## As2SO6 (space group P2_12_12), As monovacancy
HSE06 hybrid DFT results
remark: further charges may be stable
(+/−) level relative to the valence band maximum: 1.27 eV
(+/−) level's depth below the conduction band minimum: 4.53 eV
(−/3−) level relative to the valence band maximum: 2.37 eV
(−/3−) level's depth below the conduction band minimum: 3.42 eV

## ZnAlAsS (space group R3m), Al-on-Zn antisite
r2SCAN with HSE06 band edges results
(+/0) level relative to the valence band maximum: 2.24 eV
(+/0) level's depth below the conduction band minimum: 0.03 eV

## calcium acid pyrophosphate (space group C2/c), interstitial O
r2SCAN with HSE06 band edges results
(−/2−) level relative to the valence band maximum: 3.08 eV
(−/2−) level's depth below the conduction band minimum: 4.62 eV

## magnesium boron nitride (space group P4/mmm), substitutional Si impurity at the B site
HSE06 hybrid DFT results
remark: further charges may be stable
(−/2−) level relative to the valence band maximum: 1.06 eV
(−/2−) level's depth below the conduction band minimum: 0.20 eV